Computed values

crystal; space group; case; functional; remark; result
diamond cubic silicon; #227; substitutional chromium (CrSi), most stable configuration of each charge state; HSE06 hybrid DFT; -; "lowest principal value of the elastic dipole (positive if it expands the crystal) (charge -1, Fermi level at the valence band top) -0.8 eV; middle principal value of the elastic dipole (positive if it expands the crystal) (charge -1, Fermi level at the valence band top) 0.2 eV; highest principal value of the elastic dipole (positive if it expands the crystal) (charge -1, Fermi level at the valence band top) 8.8 eV"
CoCp2 adsorbed on β-Si3N4(0001) with 6.0 OH and 6.0 NH per nm²; -; coverage 0.67 per nm², intact; r²SCAN+rVV10; the surface is metastable, as it has a lower form; "shortest nonbonded distance from adsorbate C to surface H 2.10 Å; largest change in Co-C bond length on adsorption -0.056 Å; largest change in C-C bond length on adsorption 0.026 Å"
molybdenum; #229; free-standing wire, 1.18 nm across and running along [111],, 19 atoms per unit cell, T = 300 K, transport along the wire axis; r2SCAN meta-GGA; not checked against measurements; "ballistic conductance (Fermi level shifted by -0.2 eV) 15.7 G₀; ballistic conductance (Fermi level shifted by -0.1 eV) 16.7 G₀; ballistic conductance (Fermi level shifted by +0.1 eV) 19.6 G₀; ballistic conductance (Fermi level shifted by +0.2 eV) 23.1 G₀"
TaF5 adsorbed on hydroxylated α-cristobalite SiO2(101) with 4.9 single Si–OH groups per nm²; -; intact molecule, surface coverage 0.61 nm^-2; rev-vdW-DF2//r²SCAN+rVV10; "the same calculation in r2SCAN+rVV10 missed its lab check; counts from the monomer, though the vapour can be largely dimers"; adsorption energy (negative if bound) -1.14 eV
InGaZnO4 in the amorphous phase; -; "O atom (bonded to 2 In and 2 Zn; 3.88 Å from the defect) at an O vacancy (charge +2; the missing O was bonded to 1 In, 1 Ga and 1 Zn; nearest metals Ga at 2.3 Å, In at 2.5 Å, Zn at 2.7 Å, Ga at 2.7 Å and Ga at 3.2 Å)"; LAK on r²SCAN geometries; "such values missed their lab check; a learned potential made the glass"; quadrupole coupling C_Q of ¹⁷O -1.59 MHz
TaCl5 on fluorinated monoclinic HfO2(-111) with 18.3 F/nm²; -; intact molecule, surface coverage 0.76 nm^-2; ωB97M-V//r²SCAN+rVV10; "not checked against measurements; partly dissociated, with a bond stretched by over 18%; the surface is metastable, as it has a lower form; a bond of the surface opens"; adsorption energy (negative if bound) -1.36 eV
bare Ru(0001) slab; -; "surface Ru atom (bonded to 9 Ru, and to O of the adsorbate; level with the adsorbate-free surface's top heavy atom) beside intact adsorbed H2O, adsorbed at a surface density of 0.99 × 10¹⁴ per cm²"; r²SCAN on r²SCAN+rVV10 geometries; -; "Bader charge of Ru (ground state) 0.10 e; Bader charge of Ru (with the core hole, counting its charge) -0.17 e"
the reaction SiCl3OC(CH3)(CHC(CH3)(O))* → SiCl2OC(CH3)(CHC(CH3)(O))* + Cl* on Si-terminated IrSi(011) (axes b < a < c); -; -; harmonic transition-state theory on rev-vdW-DF2; this method missed its lab check on barriers; "log10 of the backward rate constant in s⁻¹ (300 °C, per site at unit coverages) -5.2; log10 of the reaction probability per collision from the gas (300 °C) 0.0"
Ge1 Si3; #115; germanium-site calcium (CaGe), ordered phase of the alloy; DD-RSH-CAM; this charge state isn't settled; "distance from the Ca atom to its nearest neighbour, Si (charge +1) 2.84 Å; displacement of the Ca atom from the lattice site (charge +1) 1.03 Å; distance from the Ca atom to its nearest neighbour, Si (charge 0) 2.84 Å; displacement of the Ca atom from the lattice site (charge 0) 1.07 Å; distance from the Ca atom to its nearest neighbour, Si (charge -1) 2.83 Å; displacement of the Ca atom from the lattice site (charge -1) 1.03 Å"
amorphous In-Ga-Zn oxide (In:Ga:Zn = 1:3:2); -; "Ga atom (bonded to 4 O; 3.95 Å from the defect) at interstitial H (charge -1; as a hydroxyl; nearest metals Zn at 2.6 Å, In at 2.6 Å, In at 2.7 Å, Ga at 3.0 Å and Ga at 3.1 Å)"; HSE06 on r²SCAN geometries; "such values missed their lab check; a learned potential made the glass; metals trap two of the electrons, and in HSE06 such forms are almost never as stable as charge +1"; quadrupole coupling C_Q of ⁷¹Ga -25.0 MHz
gaseous PdI2; -; -; ωB97M-V//PBE0-D3(BJ); -; ground-state spin multiplicity 1
TaN(100) (cubic, clean, distorted); -; "N atom (in N2; bonded to N, and to Ta of the surface) of reacted N2O (split into N2 (on Ta) and O (on Ta)), adsorbed at a surface density of 0.65 × 10¹⁴ per cm²"; PBEsol ΔSCF on r²SCAN+rVV10 geometries; "its lab check passed, but had no case like this; the thin slab distorts; the surface is metastable, as it has a lower form; the slab is probably too thin, so it may be 0.4 eV off; other products may be lower"; "core-level N 1s binding energy (from the Fermi level, calibrated to one measured line) 400.18 eV; core-level N 1s binding-energy shift (relative to the substrate's own line) 1.55 eV"
CH3N(CH2)CH2C(CH2)O* + O* -> CH2N(CH2)CH2C(CH2)O* + OH* on Cu (111); -; -; harmonic transition-state theory on RPBE//rev-vdW-DF2; -; "log10 of the forward rate constant in s⁻¹ (200 °C, per site at unit coverages) 10.7; log10 of the forward rate constant in s⁻¹ (300 °C, per site at unit coverages) 11.3; log10 of the forward rate constant in s⁻¹ (400 °C, per site at unit coverages) 11.7; log10 of the backward rate constant in s⁻¹ (300 °C, per site at unit coverages) 9.6"
AlH3(N(CH3)3) adsorbed on Al/Ni-terminated NiAl(110) precovered with 1.2 iPr-amd per nm²; -; 1.64 nm² cell, iPr-amd: N,N'-diisopropylacetamidinate; RPBE//rev-vdW-DF2; "the same calculation in rev-vdW-DF2 missed its lab check on clean surfaces; the clean surface's cell may differ in width"; change in adsorption energy from the clean surface (positive if weaker) 0.75 eV
a-InGaZnO (In:Ga:Zn = 1:4:1); -; "O atom (bonded to 3 Ga; 2.68 Å from the defect) at an O vacancy holding two H (charge 0; as two H on metals; the missing O was bonded to 3 Ga; nearest metals Ga at 1.8 Å, Ga at 2.0 Å, Ga at 2.4 Å, Ga at 2.8 Å and Zn at 3.2 Å)"; HSE06 on r²SCAN geometries; "such values missed their lab check; a learned potential made the glass"; quadrupole coupling C_Q of ¹⁷O 5.23 MHz
zinc oxide; #186; interstitially incorporated copper at the (10-10)-plane IDB* between inversion domains, in the q = +1 charge state; PBEsol on r²SCAN geometries; not checked against measurements; segregation energy (on the lowest site in the fault, negative if bound) -0.823 eV
zinc-blende GaP; F-43m; Cu on Ga's site; HSE06 hybrid DFT; this method missed its lab check on levels; emission width at 300 K (electron capture at charge -1) 0.23 eV
bulk InP (F-43m) in which 1.56% of the indium sites are occupied by germanium (impurity density 3.1×10²⁰ cm⁻³); -; regular array of uncharged dopant atoms, r2SCAN+rVV10-optimized cell of the undoped host, spin-orbit effects omitted; TASK on r²SCAN geometries; "not checked against measurements; its carriers are neither clearly free nor bound"; "shift of the valence band edge on doping (aligned at the host's cores) -0.015 eV; spectral weight kept by the valence band edge 99 %; share of the valence band edge on Ge 0.1 %; spin splitting of the valence band edge (minority minus majority) 0.006 eV"
AlI3 adsorbed on Al/Rh-terminated RhAl(110) precovered with 2.8 Me-amd per nm²; -; 1.77 nm² cell, Me-amd: N,N'-dimethylacetamidinate; optB88-vdW//rev-vdW-DF2; "the same calculation in rev-vdW-DF2 missed its lab check on clean surfaces; it may split as it lands"; adsorption energy (negative if bound) -2.61 eV
pair of neutral Ne and Cs atoms in vacuum; -; lowest electronic state found, head-on collision, vs. center-of-mass energy; scalar-relativistic Hartree-Fock; not checked against measurements; "distance of closest approach (at 1 eV) 2.346 Å; distance of closest approach (at 3 eV) 2.022 Å; distance of closest approach (at 10 eV) 1.656 Å; distance of closest approach (at 30 eV) 1.309 Å; distance of closest approach (at 100 eV) 0.994 Å; distance of closest approach (at 300 eV) 0.759 Å"
RhCl(PF3)2* + B* -> Rh(PF3)2* + BCl* on Rh (111); -; -; RPBE//rev-vdW-DF2; this method puts whole depositions too far uphill; reaction energy (each species adsorbed separately) -0.88 eV
indium phosphide; #216; Si_P at the ISF on the (111) plane, in the q = -1 charge state; r²SCAN (VASP); -; "Bader charge of Si (on the site nearest the fault plane) -0.4 e; shortest Si-In distance (on the site nearest the fault plane) 2.549 Å; displacement of Si off its site (on the site nearest the fault plane) 0.00 Å; Bader charge of Si (far from the fault) -0.4 e; shortest Si-In distance (far from the fault) 2.547 Å; displacement of Si off its site (far from the fault) 0.00 Å"
the reaction SiCl2N(CH3)2* → N(CH3)2* + SiCl2* on Co/Si-terminated CoSi(100); -; -; optB88-vdW//rev-vdW-DF2; not checked against measurements; reaction energy (each species adsorbed separately) 0.57 eV
GaN(10-10) with one OH on each top Ga and one H on each top N, with adsorbed SiCl4; -; intact molecule, surface coverage 1.01 nm^-2; ωB97M-V//r²SCAN+rVV10; "not checked against measurements; at best metastable, as a reacted form is lower in r2SCAN+rVV10"; adsorption energy (negative if bound) -0.84 eV
HZO; #7; hafnium-site magnesium (MgHf), polar orthorhombic phase, Hf and Zr in alternate (001) planes, charge -1, spin 1/2, about C1 symmetry, nucleus: O with 2 Hf at 2.03 to 2.21 Å and 1 Zr at 2.17 Å, 2.6 Å from the atom with the most spin; PBEsol on HSE06 geometries; -; "isotropic ¹⁷O hyperfine coupling a -9.56 MHz; axial ¹⁷O hyperfine coupling b (A∥ = a + 2b) -18.1 MHz; quadrupole coupling eQVzz/h of ¹⁷O 1.75 MHz; net spin on the atom (in its Voronoi cell) 0.115 electrons"
gas-phase protolysis NiCp2 + N2H4 → Ni(NH2NH)Cp + CpH; -; -; ωB97M-V//ωB97X-D3(BJ); this method missed its lab check on activation energies; activation enthalpy at 298 K (from separated reactants, singlet path) 129.1 kJ/mol
pair of neutral Be and Hf atoms in vacuum; -; projectile: Hf, target: Be at rest, energy: lab frame, scattering: classical, potential: repulsive part, state: lowest found; scalar-relativistic r²SCAN; not checked against measurements; "nuclear stopping cross section (at 2081 eV) 447 eV Å²; nuclear stopping cross section (at 6242 eV) 748 eV Å²; nuclear stopping cross section (at 20805 eV) 1160 eV Å²; nuclear stopping cross section (at 62416 eV) 1540 eV Å²"
amorphous TiO2 with 4.1 OH per nm²; -; "reaction [C6H5N]H* + Hf(NMe2)4 → [C6H5N]Hf(NMe2)3* + HNMe2 (Hf(NMe2)4 = tetrakis(dimethylamido)hafnium) at a full inhibitor layer of aniline (bound by aniline + OH* → C6H6N* + H2O; 2.7 per nm²), less one molecule per cell,, 1.46 nm² cell"; r²SCAN+rVV10; "not checked against measurements; one patch of a glass that a learned potential made"; "transition-state energy (relative to the separated reactants) -0.57 eV; activation barrier (from the adsorbed state) 1.70 eV; reaction energy (from the separated reactants to the adsorbed products) -1.36 eV; reaction energy (from the separated reactants to the separated products) -0.83 eV"
bixbyite indium oxide; #206; oxygen-site sulfur (SO), N↑ − N↓ equivalent to 0 μB at q = +2 and 1 μB at q = +1; HSE06 hybrid DFT; "one charge is never the lowest (negative U); from an extrapolated curve; such barriers missed their lab check, and real ones can be far lower"; Marcus capture barrier (electron capture at charge +2) 0.31 eV
a-InGaZnO (In:Ga:Zn = 1:3:6); -; "O atom (bonded to 1 Ga and 3 Zn; 3.11 Å from the defect) at interstitial H (charge -1; as H on metal; nearest metals Zn at 1.6 Å, Zn at 1.7 Å, Ga at 2.3 Å, Zn at 2.9 Å and Zn at 3.0 Å)"; r2SCAN meta-GGA; "not checked against measurements; a learned potential made the glass; usually not the lowest form at this charge; without the cell's charged background, about 0.2 eV higher per unit of positive charge; with the core hole its sign may differ"; "initial-state O 1s binding-energy shift (relative to its element's mean in the defect-free film) 0.30 eV; initial-state O 1s binding-energy shift (relative to the same atom without the defect) 0.05 eV"
interstitial H at the coincidence interface of Al-terminated θ-CuAl2(001) with two sheets of graphene; -; one solute atom per 1.08 nm², matched at 3:20 surface cells, rotated by 15°, graphene strained by 3.5% and -0.4%; RPBE+D4; "not checked against measurements; an idealized interface, with no sites tried inside the graphene"; segregation energy from an interstitial site in bulk CuAl2 (negative if bound) (most stable site) -0.52 eV
the gas-phase dissociation CoCp(C2H4) → CoCp + C2H4; -; -; PBE0-D3(BJ)//ωB97X-D3(BJ); not checked against measurements; bond dissociation energy at 0 K 1.89 eV